DFT results

r²SCAN predicts that Rh4MgSr2As3 (C222, orthorhombic) has a cell length a of 5.950 Å, a cell length b of 5.952 Å and a lattice constant c of 10.57 Å.